Computed values

* ordered Cd₀.₂₅Mg₀.₃₇₅Hg₀.₁₂₅Zn₀.₂₅S (C2, No. 5): AM05 (remark: doubtful: it includes the strain energy of another functional's geometry) formation energy referenced to the C2 phases of CdHg₂ZnS₄ and CdMg₂ZnS₄ -2.107 meV per atom
* HgZn₂S₃ (mercury zinc sulfide) (R3m, No. 160), (112̄0) slab, 3.9 Å thick layer: HSEsol ionisation energy 6.68 eV
* ordered Ag₃In₀.₂₅Al₀.₇₅ (P4/mmm, No. 123), neutral interstitial aluminum, 32-site supercell: PBEsol N(E) within ~0.4 eV of EF 0.286 states/eV per atom
* ordered AlAs₀.₂Sb₀.₈(100) (Imm2, No. 44), 8.6 Å thick layer: HSE06 computed smallest valence-to-conduction band gap at the same k-point 1.457 eV
* SiTe2 (P21/c), sheet, 2 layers: r²SCAN+D3(BJ) EA 3.90 eV
* intermetallic Au₃Ag₂In(100) (Pmmn, No. 59), 4.8 Å thick layer: r2SCAN vacuum work function 4.56 eV
* YAl₃O₆ (yttrium aluminum oxide) (C2/c, No. 15), (001) slab, 10.2 Å thick layer: r²SCAN+D3(BJ)-ATM ionisation energy 6.45 eV
* MnV₅B₈ (manganese vanadium boride) (C2, No. 5): r2SCAN average nearest-neighbor distance around Mn (CN = 7) 2.212 Å, average nearest-neighbor distance around V (CN = 7) 2.248 Å
* SrMgAu5 (I-4m2), Pb substituting for Mg, 1 in 4: optB88-vdW (remark: doubtful: it includes the strain energy of another functional's geometry) energy of substitution 1.51 eV
* SrLaAgSe₃ (strontium lanthanum silver selenide) (Cmcm, No. 63), neutral hydrogen interstitial defect, 36-site supercell: HSE06 computed widest gap in the density of states around EF 1.116 eV, computed ε(lowest unoccupied) − ε(highest occupied) 0.000 eV
* Pd₂AuTe₆ (palladium gold telluride) (P3̄1m, No. 162), neutral hydrogen interstitial defect, 27-site supercell: r2SCAN maximum host-atom displacement Δr_max 0.460 Å
* ZrRhAs (zirconium rhodium arsenide) (F4̄3m, No. 216): AM05 computed widest gap in the density of states around EF 1.343 eV, computed ε(lowest unoccupied) − ε(highest occupied) 1.343 eV
* Sc₂SiSe(112̄0) (R3̄m, No. 166), 5.7 Å thick layer: r2SCAN mean nearest-neighbor separation 2.671 Å, film thickness (nucleus to nucleus) 4.169 Å, minimum interatomic distance 2.586 Å
* Ru₃OsTe₄Se₄ (C2/m, No. 12): HSE06 computed band gap Eg 0.56 eV
* CaTiF6 (Fm-3m): HSE06 formation enthalpy -3.84 eV/atom
* ordered Cd₀.₂₅Zn₀.₇₅O(100) (I4̄2m, No. 121), 4.7 Å thick layer: r2SCAN EA 5.82 eV
* MgZn4S4Te (R3m): OFR2 (remark: doubtful: it includes the strain energy of another functional's geometry) formation enthalpy -0.89 eV/atom
* YZr₄N₄ (yttrium zirconium nitride) (I4/m, No. 87), (001) slab, 4.5 Å thick layer: PBEsol N(E) within ~0.2 eV of EF 0.395 states/eV per atom
* ordered SnSe₁.₅Te₀.₅ (Cc, No. 9): LDA N(E) within ~0.4 eV of EF 0.431 states/eV per atom
* intermetallic MgAg₃Zn₃, film with its surfaces parallel to the (0001) planes, film thickness ~9 Å, plane indexed on the ordered lattice: vdW-DF N(E) within ~0.2 eV of EF 0.394 states/eV per atom
* ordered Ba₀.₇₅Sr₀.₂₅Mg (P4/mmm, No. 123): r2SCAN a 4.343 Å, unit-cell edge length c 17.23 Å
* LaRhSi (lanthanum rhodium silicide) (P2₁3, No. 198), (001) slab, 9.5 Å thick layer: r2SCAN N(E) within ~0.2 eV of EF 0.706 states/eV per atom
* WVO4 (Pbcn), (010) surface, 16.6 Å film: HSE06 (remark: not the ground state) largest single-site spin moment (m_max) 2.234 μB
* intermetallic BaSr₂Au₆(101̄0) (P6/mmm, No. 191), 21.4 Å thick layer: N12 (remark: doubtful) N(E) within ~0.2 eV of EF 0.289 states/eV per atom